First-principles data

Formula & Symmetry & Theory & Result \\
\hline
Hf$_{2}$Pt$_{9}$Ga & P4/mmm, #123 & r²SCAN & average Bader volume per Hf atom 11.2 Å^3; average Bader volume per Pt atom 17.2 Å^3; average Bader volume per Ga atom 10.8 Å^3 \\
C15H6F4INO & P21 & r2SCAN+rVV10 & average Bader volume per C atom 9.3 Å^3; average Bader volume per H atom 6.5 Å^3; average Bader volume per O atom 12.9 Å^3; average Bader volume per N atom 16.3 Å^3; average Bader volume per I atom 43.6 Å^3; average Bader volume per F atom 15.5 Å^3 \\
ScZr$_{2}$TiN$_{4}$ & P2/m, #10 & r²SCAN & average Bader volume per Sc atom 8.6 Å^3; average Bader volume per Zr atom 11.1 Å^3; average Bader volume per Ti atom 8.5 Å^3; average Bader volume per N atom 12.7 Å^3 \\
La$_{2}$Pd$_{3}$AuSi$_{4}$ & P-4m2, #115 & r²SCAN & average Bader volume per La atom 20.8 Å^3; average Bader volume per Pd atom 20.2 Å^3; average Bader volume per Au atom 22.3 Å^3; average Bader volume per Si atom 15.5 Å^3 \\